DFT results

crystal  system  theory  remark  spin-up minus spin-down electron count in the atom's Voronoi cell [electrons]  s contribution to the site's PAW-sphere spin magnetisation [electrons]  PAW-sphere p spin population of the atom [electrons]  d-projected spin magnetization within the atom's PAW sphere [electrons]
diamond cubic Si  gallium–vacancy pair, charge 0, spin 1/2, about Cs symmetry, nucleus: Si with 4 Si at 2.35 to 2.36 Å, 3.83 Å from the atom with the most spin, mean of 2 alike  HSE06  -  0.036  0.003  0.013  0.001
4H-SiC  interstitial cobalt, 4H polytype, charge 0, spin 1/2, about Cs symmetry, nucleus: Si with 4 C at 1.86 to 1.98 Å and 1 Co at 2.24 Å, 2.24 Å from the atom with the most spin  HSE06  this charge is never the stable one  -0.009  -0.001  -0.006  0.002